* CaAg2Ge2 (I4/mmm), (111) top surface, current in that plane and perpendicular to [1-10], single crystal with fully diffuse surfaces: r²SCAN + a Boltzmann size-effect model (remark: not checked against measurements; its bulk resistivity comes from a calculation that missed its lab check) square-wire resistivity at 295 K (5 nm wide) 31.1 μΩ cm, square-wire resistivity at 295 K (10 nm wide) 19.8 μΩ cm, square-wire resistivity at 295 K (20 nm wide) 14.2 μΩ cm
* ZrSi2-type LuGe2, averaged over orientations, single crystal with fully diffuse surfaces: PBEsol + a Boltzmann size-effect model (remark: not checked against measurements; its bulk resistivity comes from a calculation that missed its lab check) square-wire resistivity at 295 K (5 nm wide) 48.1 μΩ cm, square-wire resistivity at 295 K (10 nm wide) 33.8 μΩ cm, square-wire resistivity at 295 K (20 nm wide) 26.6 μΩ cm, square-wire resistivity at 295 K (50 nm wide) 22.6 μΩ cm